compound, symmetry, system, functional, result
CuGaSn2O6 (copper gallium tin oxide), C2/m, ISPIN = 1, r²SCAN+rVV10, density 6.50 g/cm^3; crystal binding energy relative to isolated atoms 4.85 eV/atom; DOS(E_F) 0.019 per eV per atom
Fe2BiSbO6, Cmc2_1, -, r²SCAN, density 6.62 g/cm^3; energy relative to competing phases 58 meV atom⁻¹; crystal binding energy relative to isolated atoms 4.59 eV/atom
ordered Hg0.25Cd0.75Te, P-43m, -, r²SCAN+rVV10, density 6.28 g/cm^3; energy relative to competing phases 4 meV atom⁻¹; crystal binding energy relative to isolated atoms 2.25 eV/atom
GaSi5, P-3m1, -, r²SCAN, density 2.81 g/cm^3; energy relative to competing phases 40 meV atom⁻¹; crystal binding energy relative to isolated atoms 4.32 eV/atom; DOS(E_F) 0.11 per eV per atom
TiAlScSrO6, P2_1/c, -, r²SCAN, density 3.86 g/cm^3; energy relative to competing phases 32 meV atom⁻¹; crystal binding energy relative to isolated atoms 6.59 eV/atom
CaNi3Se4 (calcium nickel selenide), P2/m, -, r²SCAN, density 5.94 g/cm^3; energy relative to competing phases 49 meV atom⁻¹; crystal binding energy relative to isolated atoms 4.06 eV/atom
Ti3Pt4Sb4 (titanium platinum antimonide), I-42m, -, r²SCAN, density 9.98 g/cm^3; energy relative to competing phases -138 meV atom⁻¹; crystal binding energy relative to isolated atoms 5.13 eV/atom
Ag4P3 (silver phosphide), R32, -, r²SCAN+rVV10, density 7.11 g/cm^3; energy relative to competing phases 178 meV atom⁻¹; crystal binding energy relative to isolated atoms 3.18 eV/atom; DOS(E_F) 0.27 per eV per atom
Zn2AlO6As, P2_1/c, -, r²SCAN+rVV10, density 4.64 g/cm^3; energy relative to competing phases 76 meV atom⁻¹; crystal binding energy relative to isolated atoms 4.70 eV/atom
MnGa3As4 (manganese gallium arsenide), I-42m, -, r²SCAN, density 5.10 g/cm^3; energy relative to competing phases 105 meV atom⁻¹; crystal binding energy relative to isolated atoms 3.25 eV/atom; DOS(E_F) 0.25 per eV per atom
PtGaAlO5 (platinum gallium aluminum oxide), Cc, -, r²SCAN, density 7.73 g/cm^3; energy relative to competing phases 26 meV atom⁻¹; crystal binding energy relative to isolated atoms 5.18 eV/atom
Ag2Be2SnS5, P21/c, -, r²SCAN+rVV10, density 4.39 g/cm^3; energy relative to competing phases 69 meV atom⁻¹; crystal binding energy relative to isolated atoms 3.92 eV/atom